| Crystal | Space group | Case | Method | Remark | Result |
|---|---|---|---|---|---|
| Nb$_2$Co$_2$AlSb | #122 | - | DFT-r2SCAN | - | heat of formation -0.39 eV atom⁻¹ |
| Y5Si4 | Pnma | - | DFT (LDA) | - | total magnetic moment per atom 0.00 μB/atom |
| La$_3$PaO$_7$ | #63 | - | r2SCAN+rVV10 | - | electron effective mass 14.75 mₑ |
| ScHfBi$_2$ | #164 | (10$\bar{1}$0) slab | RPBE | - | nitrogen adsorption energy calculated with the RPBE functional -1.02 eV |
| La$_3$GeC | #62 | - | DFT-r2SCAN | - | density 6.17 g/cc; cohesive energy per atom 5.18 eV atom⁻¹; density of states at the Fermi level 0.732 per eV per atom |
| Be$_2$Sn$_3$Se$_3$S$_3$Cl$_4$ | #2 | - | DFT-HSE06 | - | computed electronic band gap 1.67 eV |
| YMnTi$_2$O$_6$ | #137 | neutral O vacancy (V$_{O}$) | DFT-r2SCAN | - | net magnetic moment of the vacancy supercell relative to the pristine supercell 0.04 μ_B |
| YThAsTe2 | P21/m | - | r2SCAN+rVV10 | - | density 6.54 g/cc; E$_{hull}$ (compound itself excluded from the hull) 103 meV atom⁻¹; cohesive energy per atom 5.25 eV atom⁻¹ |
| Ni6Zn5Sb2 | R-3m | - | DFT-r2SCAN | - | volume per atom 14.5 Å³ per atom |
| KTlAl$_2$As$_4$S$_{10}$ | #1 | (21$\bar{3}$) slab | DFT-r2SCAN | perhaps lowered by a distortion | E$_{surf}$ 0.36 J/m² |
| LuAlO$_3$ | #206 | - | DFT-HSE06 | - | computed lowest direct bandgap 6.41 eV |
| Bi$_{16}$Ge$_2$Si$_{10}$O$_{47}$(O$_2$) | #1 | - | DFT-r2SCAN | - | stabilisation energy of the self-trapped hole relative to the delocalised hole 1.50 eV; hole polaron level depth (ε$_{pol}$ − E$_{VBM}$) 3.01 eV |
| SrLa$_2$TaS$_6$Cl | #4 | - | DFT-r2SCAN | - | bulk modulus B$_0$ 47 GPa |
| WReAlSi3 | Amm2 | - | DFT-r2SCAN | - | volume per atom 13.4 Å³ per atom |
| Nd$_4$Si$_2$O$_7$Se$_3$ | #141 | face: (0 0 1) | DFT-r2SCAN | - | ⟨γ⟩_Wulff 0.88 J/m²; relative area of the most exposed facet family in the Wulff construction 75 %; flatness of the Wulff polyhedron 1.43; elongation of the equilibrium crystal shape 1; ECS sphericity 0.89; formation energy of a 5-nanometer particle -2.966 eV atom⁻¹ |
| La$_3$MgAlS$_7$ | #173 | - | r2SCAN+rVV10 | - | bulk modulus B$_0$ 64 GPa |
| L12 Ni$_3$Si | - | (111) slab | RPBE | - | hydrogen adsorption energy calculated with the RPBE functional -0.77 eV; adsorption energy of OH calculated with the RPBE functional 0.08 eV; DFT-RPBE adsorption energy of atomic hydrogen minus that of OH -0.84 eV |
| CsCu$_2$Sb | #90 | (001) slab | r2SCAN+rVV10 | - | E$_{surf}$ 0.16 J/m² |
| LiSiSe$_2$ | #10 | - | DFT-r2SCAN | - | heat of formation -0.86 eV atom⁻¹ |
| chalcopyrite BeSnAs$_2$ | #122 | - | DD-RSH-CAM with spin-orbit coupling | - | computed minimum direct energy gap less the fundamental gap with the dielectric-dependent range-separated hybrid DD-RSH-CAM 0.17 eV |
| Cs$_8$(SH)$_4$(SeH)$_3$F | #6 | - | DFT-HSE06 | - | computed electronic band gap 4.23 eV |
| MnCrHfO$_7$ | #163 | - | r2SCAN+U+rVV10 | the magnetic order is undecided | maximum on-site magnetic moment 2.61 μ_B; magnetisation μ$_{0M}$ 0.29 T; FM stabilisation energy against the most favourable competing order 0.0 meV per magnetic atom |
| Y$_2$ZrN$_3$ | #164 | - | DFT-r2SCAN | - | computed electronic band gap 0.00 eV |
| Ni19OsO20 | P-1 | - | r2SCAN+U | - | total magnetic moment per atom 0.03 μB/atom |
| CsAg$_2$I$_3$ | #62 | - | DFT-r2SCAN | - | total magnetic moment per atom 0.00 μB/atom |
| CsSrCaLaMg$_8$Al$_8$N$_{16}$ | #82 | (210) slab | DFT-r2SCAN | - | E$_{surf}$ 1.31 J/m² |
| Sc4Cr5MoO24 | Cmm2 | - | r2SCAN+rVV10 | - | E$_{hull}$ (compound itself excluded from the hull) 39 meV atom⁻¹ |
| ScGa3O6 | P21/m | - | DFT-r2SCAN | - | density 5.22 g/cc; E$_{hull}$ (compound itself excluded from the hull) 5 meV atom⁻¹; cohesive energy per atom 5.48 eV atom⁻¹ |
| ThOs$_2$P$_2$ | #139 | - | DFT-HSE06 | - | computed electronic band gap 0.00 eV |
| Nb$_4$Fe$_5$Si$_3$ | #166 | - | DFT-r2SCAN | - | heat of formation -0.39 eV atom⁻¹ |
| HgZn$_5$O$_6$ | #157 | - | DD-RSH-CAM with spin-orbit coupling | - | computed minimum direct energy gap less the fundamental gap with the dielectric-dependent range-separated hybrid DD-RSH-CAM 0.00 eV |
| Mg$_4$AsTe$_2$I | #121 | - | r2SCAN+rVV10 | - | density 3.56 g/cc; cohesive energy per atom 3.01 eV atom⁻¹ |